Computed values

Calculations on cubic double perovskite Sr₂MgTeO₆ with r2SCAN meta-GGA yield a first-order pressure coefficient of the electronic gap of 62.7 meV/GPa, a theoretical ∂Eg/∂(ln V) of -8.53 eV, a theoretical logarithmic volume derivative of the minimum direct bandgap of -8.53 eV and an inverse volume compressibility of 136 GPa.

With r2SCAN meta-GGA, we obtain for KMgCl3 (P4/mbm) a first-order pressure coefficient of the electronic gap of 174 meV/GPa, a theoretical ∂Eg/∂(ln V) of -6.10 eV, a theoretical logarithmic volume derivative of the minimum direct bandgap of -5.44 eV and an inverse volume compressibility of 35.1 GPa.